Simulation summary

compound  case  theory  remark  result
a-InGaZnO4 model prepared by cooling at 270 K/ps  Zn atom (bonded to 4 O; to 5 O without the defect; 3.89 Å from the defect) at an O vacancy (charge +2; the missing O was bonded to 1 In, 1 Ga and 1 Zn; nearest metals Zn at 1.7 Å, In at 2.1 Å, Ga at 2.9 Å, Zn at 3.2 Å and Zn at 3.5 Å)  r²SCAN  not checked against measurements; a learned potential made the glass; includes a lasting rearrangement of the glass; without the cell's charged background, about 0.2 eV higher per unit of positive charge; with the core hole its sign may differ  initial-state Zn 1s binding-energy shift (relative to its element's mean in the defect-free film) 0.24 eV; initial-state Zn 1s binding-energy shift (relative to the same atom without the defect) 0.46 eV
amorphous multicomponent oxide with In, Ga and Zn cations in a mole ratio of 1:1:2  Zn atom (bonded to 3 O; to 4 O without the defect; 1.76 Å from the defect) at an O vacancy (charge 0; the missing O was bonded to 1 In and 3 Zn; nearest metals In at 1.6 Å, Zn at 1.8 Å, Zn at 2.3 Å, Zn at 2.4 Å and Ga at 3.6 Å)  r²SCAN  not checked against measurements; a learned potential made the glass; with the core hole its sign may differ  initial-state Zn 1s binding-energy shift (relative to its element's mean in the defect-free film) 0.52 eV; initial-state Zn 1s binding-energy shift (relative to the same atom without the defect) 0.74 eV
amorphous multicomponent oxide with In, Ga and Zn cations in a mole ratio of 3:2:1  Zn atom (bonded to 4 O; 3.29 Å from the defect) at interstitial H (charge -1; as a hydroxyl; nearest metals Zn at 2.6 Å, Ga at 2.6 Å, In at 2.8 Å, Ga at 2.9 Å and Zn at 3.3 Å)  r²SCAN  not checked against measurements; a learned potential made the glass; metals trap two of the electrons, and in HSE06 such forms are almost never as stable as charge +1; includes a lasting rearrangement of the glass; without the cell's charged background, about 0.2 eV higher per unit of positive charge; with the core hole its sign may differ  initial-state Zn 1s binding-energy shift (relative to its element's mean in the defect-free film) -0.40 eV; initial-state Zn 1s binding-energy shift (relative to the same atom without the defect) 0.21 eV
amorphous multicomponent oxide with In, Ga and Zn cations in a mole ratio of 3:1:1  Zn atom (bonded to 5 O; 3.69 Å from the defect) at an O vacancy holding one H (charge +1; as H on metal; the missing O was bonded to 2 In and 1 Zn; nearest metals In at 1.8 Å, Zn at 1.9 Å, In at 2.1 Å, In at 3.3 Å and Zn at 3.4 Å)  r²SCAN  not checked against measurements; a learned potential made the glass; includes a lasting rearrangement of the glass; without the cell's charged background, about 0.2 eV higher per unit of positive charge; with the core hole its sign may differ  initial-state Zn 1s binding-energy shift (relative to its element's mean in the defect-free film) -0.14 eV; initial-state Zn 1s binding-energy shift (relative to the same atom without the defect) -0.01 eV
amorphous multicomponent oxide with In, Ga and Zn cations in a mole ratio of 1:3:6  Zn atom (bonded to 4 O; 2.09 Å from the defect) at an O vacancy (charge 0; the missing O was bonded to 1 Ga and 3 Zn; nearest metals Zn at 2.1 Å, Zn at 2.1 Å, Zn at 2.5 Å, Ga at 2.6 Å and Ga at 3.1 Å)  r²SCAN  not checked against measurements; a learned potential made the glass; with the core hole its sign may differ  initial-state Zn 1s binding-energy shift (relative to its element's mean in the defect-free film) 0.53 eV; initial-state Zn 1s binding-energy shift (relative to the same atom without the defect) 0.54 eV
amorphous In-Ga-Zn oxide (In:Ga:Zn = 5:1:3)  Zn atom (bonded to 4 O; 2.78 Å from the defect) at an O vacancy holding one H (charge -1; as H on metal; the missing O was bonded to 1 Ga and 2 Zn; nearest metals In at 1.6 Å, In at 1.8 Å, Zn at 1.9 Å, Zn at 3.5 Å and In at 3.6 Å)  r²SCAN  not checked against measurements; a learned potential made the glass; it may ionize in a larger cell; metals trap two of the electrons, and in HSE06 such forms are almost never as stable as charge +1; without the cell's charged background, about 0.2 eV higher per unit of positive charge; with the core hole its sign may differ  initial-state Zn 1s binding-energy shift (relative to its element's mean in the defect-free film) 0.42 eV; initial-state Zn 1s binding-energy shift (relative to the same atom without the defect) 0.02 eV
amorphous Ga-Zn oxide (Ga:Zn = 1:5)  Zn atom (bonded to 4 O; 3.47 Å from the defect) at an O vacancy (charge +2; the missing O was bonded to 1 Ga and 3 Zn; nearest metals Zn at 2.1 Å, Zn at 2.2 Å, Zn at 2.3 Å, Ga at 2.4 Å and Zn at 3.5 Å)  r²SCAN  not checked against measurements; a learned potential made the glass; includes a lasting rearrangement of the glass; without the cell's charged background, about 0.2 eV higher per unit of positive charge; with the core hole its sign may differ  initial-state Zn 1s binding-energy shift (relative to its element's mean in the defect-free film) -0.05 eV; initial-state Zn 1s binding-energy shift (relative to the same atom without the defect) -0.06 eV
amorphous multicomponent oxide with In, Ga and Zn cations in a mole ratio of 5:1:6  Zn atom (neighbours O at 1.91, 1.98, 1.98 and 2.34 Å; nearest metal Zn at 3.05 Å), defect-free, quenched sample 2  r²SCAN  not checked against measurements; a learned potential made the glass  initial-state Zn 1s binding-energy shift (relative to its element's mean in the defect-free film) 0.32 eV